Simulation summary

Calculations on interstitial Al (Al$_\text{i}$) in Al$_{2}$Ca (Fd-3m, cubic) (Al-Al split interstitial on the Al site, lowest-energy configuration found) with PBEsol + dilute-defect thermodynamics with r²SCAN vibrations (remark: not checked against measurements) yield a log10 of the equilibrium concentration per lattice site at 400 °C (stoichiometric crystal) of -18.7, a log10 of the equilibrium concentration per lattice site at 400 °C (0.2 at.% excess Al) of -16.6 and a log10 of the equilibrium concentration per lattice site at 400 °C (0.2 at.% excess Ca) of -21.1.